Simulation summary

compound	case	method	remark	binding energy of the Ir 4f7/2 photoemission line (zero at the Fermi level, calibrated using one measured line) [eV]	Ir 4f7/2 relative binding energy (substrate line set to zero) [eV]	Ir 4f7/2 core-level shift excluding final-state screening, relative to the same line of the substrate [eV]	Ir 4f7/2 final-state shift vs. the substrate line [eV]
clean Ir(111)	surface Ir atom (bonded to 9 Ir, and to Nb of the adsorbate; level with the adsorbate-free surface's top heavy atom) beside intact adsorbed NbCl5, 0.98 nm⁻² coverage	r2SCAN ΔSCF on r2SCAN+rVV10 geometries	its lab check passed, but had no case like this	60.52	-0.28	-0.48	0.20